DFT results

With r2SCAN+rVV10, we obtain for MnSn3O8 [Pmmm] a mean atomic volume of 11 Å³/atom.